First-principles data

HSE06 gives polar o-HfO2 co-doped with cation-site Gd (12.5%) and anion-site F (6.25%) (stress-free, one quasi-random Hf28Gd4O60F4 cell) (remark: not checked against measurements) a lattice parameter a of 5.284 angstrom, a unit-cell parameter b of 5.092 angstrom and a c-axis lattice parameter of 5.131 angstrom.
r²SCAN+rVV10 gives polar o-Hf0.75Zr0.25O2 with 12.5% of the cations replaced by Sc and 3.12% of the O sites left vacant as compensation (stress-free, one quasi-random Hf21Zr7Sc4O62 cell) (remark: not checked against measurements) a lattice parameter a of 5.209 angstrom, a unit-cell parameter b of 5.034 angstrom and a c-axis lattice parameter of 5.075 angstrom.